According to r²SCAN, Sc2Ni2Be (C2/c) has a reflectance (450 nm) of 53 %, a reflectance (550 nm) of 53 %, a reflectance (633 nm) of 55 % and a reflectance (650 nm) of 57 %.

At the r2SCAN+rVV10 level, C7H6Br2N4Zn (P21/c) shows a shear modulus of 7.2 GPa, a Young's modulus of 18.8 GPa, a Poisson ratio of 0.31, a density of 2.44 g/cm³, a hydrostatic bulk modulus of 14.6 GPa and a universal anisotropy index of 3.3.

At the r²SCAN level, NiIrAu (P4/nmm) shows a plasma frequency of 5.00 eV, a rms Fermi velocity of 4.20 ×10⁵ m/s, a resistivity times mean free path of 9.28 ×10⁻¹⁶ Ω m², a lowest plasma frequency of 3.84 eV, a highest plasma frequency of 5.48 eV and a resistivity times mean free path along best axis of 7.39 ×10⁻¹⁶ Ω m².

At the r²SCAN level, Ca2ZnRuO6 (C2/m) shows a mean spins with what they induce (Ru) of 1.98 μB.

According to r²SCAN, Ni24Pt5 (I-43m) has a theoretical band gap of 0.00 eV.

According to r2SCAN+rVV10 shifted to the HSE06 gap, C6H9KO8 (P21) has an onset of direct absorption at 1 per μm of 6.73 eV, a theoretical onset above band gap of 0.42 eV, an onset of direct absorption at 10 per μm of 7.64 eV, a direct absorption at 589 nm of 0.00 per μm and an efficiency of an ideal solar cell 0.5 μm thick by direct absorption of 0.0 %.

According to r2SCAN+U, TlUWO6 (Imma) has a mean Bader charge (Tl) of 0.86 e, a mean Bader charge (U) of 2.91 e, a mean Bader charge (W) of 3.28 e and a mean Bader charge (O) of -1.17 e.

At the r2SCAN+U level, Mg3FeSi2O8 (P21/c) shows a bulk modulus of 134 GPa. In the lab, Mg1.50Fe0.50SiO4 (alloy, wadsleyite, Imma) shows a bulk modulus of 173 GPa (298 K).